Calculations on wz-GaN with a cation-site Lu concentration of 16.7% ((0001) layer biaxially strained by -3%, one Ga40Lu8N48 quasirandom cell, no configurational averaging) with r2SCAN+rVV10 (remark: not checked against measurements) yield an electromechanical coupling coefficient k_t² of 1.0 %.